{"formula": "Cu (111), bare", "case": "WCl5 adsorbed, cell footprint 0.88 nm²", "xc": "transition-state theory on r2SCAN+rVV10", "Ea(molecular desorption, 250 °C) in the Arrhenius rate law [eV]": 2.72, "lg(A/s⁻¹) for desorption of the undissociated molecule, T = 250 °C": 17.6, "log10 k_des (k_des in s⁻¹) for desorption of the intact molecule at 150 °C": -14.8, "log10 k_des (k_des in s⁻¹) for desorption of the intact molecule at 250 °C": -8.6, "log10 k_des (k_des in s⁻¹) for desorption of the intact molecule at 350 °C": -4.4, "log10 k_des (k_des in s⁻¹) for desorption of the intact molecule at 450 °C": -1.4}